[HSE12s] MnS6F2 (C2/m), sheet, 2 layers (remark: not the ground state): ionization potential = 6.37 eV
[mBEEF] monoclinic BaO₄ (No. 15), (100) slab, 4.9 Å slab: ionization potential = 4.76 eV
[TM] In₄S₅Br, isolated sheet, distant pair (remark: doubtful): ionization potential = 4.42 eV
[HSE06+D3(BJ)] YClBr2 (C2/m), sheet, 5 layers: ionization potential = 8.24 eV
[LDA] monoclinic HgNaSe (No. 12), (010) slab, 13.4 Å slab: ionization potential = 5.15 eV
[LDA] orthorhombic HgBeS₂ (No. 31), (010) slab, 15.3 Å slab: ionization potential = 5.72 eV
[r2SCAN] SrAl2Te4 (P4/nbm), (100) surface, 12.3 Å film: ionization potential = 5.82 eV
[LDA] tetragonal CaHI (No. 129), isolated sheet, 2-layer slab: ionization potential = 6.62 eV
[optB86b-vdW] monoclinic MnV₂Br₆ (No. 12), isolated sheet, 1-layer (remark: not the ground state): ionization potential = 4.74 eV
[PBEsol] CaGeO₃ perovskite (No. 62), (001) slab, 7.9 Å slab: ionization potential = 6.13 eV
[PBEsol] Sn3TeSe8, sheet: ionization potential = 5.58 eV
[PBEsol] tetragonal SrB₂C₂ (No. 127), (100) slab, 5.4 Å slab: ionization potential = 4.33 eV
[HSE06] monoclinic Ga₂InPSb₂ (No. 8), (010) slab, 4.2 Å slab: ionization potential = 5.40 eV
[PBEsol] monoclinic AgRbS₃ (No. 15), (001) slab, 7.0 Å slab: ionization potential = 4.64 eV
[PBEsol] monoclinic WNiO₄ (No. 14), (010) slab, 4.7 Å slab: ionization potential = 7.02 eV
[r2SCAN+rVV10] Mo3S2Se4, sheet (remark: doubtful): ionization potential = 5.55 eV